formula; symmetry; system; functional; remark; result
Au3NbTe4; No. 215; Se_Te, 1-in-16 replacement; DFT-LDA; doubtful: it includes the strain energy of another functional's geometry; substitution energy E_sub -0.26 eV
MnRh3Ga2; No. 164; V_Ga (q = 0), 36-atom simulation cell; GGA-PBEsol; -; "D(E) averaged from about 0.4 eV below to about 0.4 eV above E_F 0.499 states/eV per atom; spin polarization near the Fermi level 44.08 %; M_tot per cell 24.94 Bohr magnetons; max. atomic spin moment m_s 3.549 Bohr magnetons"
SrBi2TiO6; No. 146; -; SevenNet-l3i5 (machine-learned potential); -; "single-crystal elastic constant C44 22.12 GPa; VRH Poisson's ratio 0.368"
In3GaTeS3; No. 6; S_Te (q = 0), 32-site supercell, all Δμ = 0 relative to the elemental phases; r²SCAN; -; E_form -0.85 eV